Computed values

When triclinic Y2Ga3Al3(BO3)8 in No. 1 is calculated with r²SCAN, the Y 4d orbital occupancy per atom is 1.0, the occupied Y 4d band center relative to the valence band maximum is -3.12 eV, the Ga 4s orbital occupancy per atom is 0.5, the occupied Ga 4s band center relative to the valence band maximum is -6.63 eV, the Ga 4p orbital occupancy per atom is 0.8 and the occupied Ga 4p band center relative to the valence band maximum is -4.49 eV.
We ran r²SCAN on orthorhombic Nb3W2B6 in No. 65 and found that its L* value is 77, its redness (a*) is 2, its CIE 1976 b* coordinate is 6 and its chroma in the CIE L*a*b* colour space is 6.
We ran HSE06 on Cs3Nd2TbTe6 in C2/m (remark: 4f levels left out) and found that its theoretical minimum direct band gap is 2.44 eV, its theoretical E_g (with SOC) is 1.59 eV and its theoretical direct band gap with SOC is 2.32 eV.
We ran r²SCAN+rVV10 on orthorhombic In2Ga3As3S3 in No. 25 and found that its B_0 is 46 GPa.
We ran r²SCAN with spin–orbit coupling on trigonal Cs2TlSb2Cl9 in No. 164 and found that its magnitude of the valence-band spin splitting is 0.00 meV, its α (VB spin splitting) is 0.00 eV Å, its conduction-electron spin splitting is 0.00 meV and its CB spin-splitting coefficient α is 0.00 eV Å.
We ran r²SCAN on monoclinic Li2EuGeO2S2 in No. 5 and found that its Eu quadrupolar coupling constant C_Q (absolute value) is 257 MHz, its highest NQR transition frequency for Eu is 76.8 MHz, its V_zz(Ge) is -3.08 ×10²¹ V/m², its η of the EFG at Ge is 0.84, its Ge quadrupolar coupling constant C_Q (absolute value) is 14.6 MHz and its highest NQR transition frequency for Ge is 2.29 MHz.
We ran r²SCAN on tetragonal CrMn2Fe5 in No. 139 and found that its L* value is 79, its redness (a*) is 4, its CIE 1976 b* coordinate is 3 and its chroma in the CIE L*a*b* colour space is 5.
When orthorhombic Mn5Fe5Si2C2 in No. 63 is calculated with r²SCAN, the theoretical band-gap energy is 0.00 eV.
When MgZrPt2Sb2 in I-42d is calculated with HSE06, the theoretical minimum direct band gap is 0.57 eV, the theoretical E_g (with SOC) is 0.44 eV and the theoretical direct band gap with SOC is 0.44 eV.
When triclinic C13H11BrO2S in No. 2 is calculated with r²SCAN+rVV10, the theoretical minimum direct band gap is 3.25 eV.
We ran HSE06 on monoclinic C10H8Cl2CuN2 in No. 15 and found that its theoretical minimum direct band gap is 3.17 eV.
When monoclinic BaCoWO6 in No. 5 is calculated with r²SCAN+U, the antiferromagnetic ordering temperature is 5.8 K, the T_MF is 8.8 K, the Weiss temperature is 0.38 K, the energy width of the spin-wave spectrum is 7.0 meV, the spin-wave velocity along the fastest direction is 2.0 km s⁻¹ and the slowest spin-wave velocity v_sw is 0.74 km s⁻¹.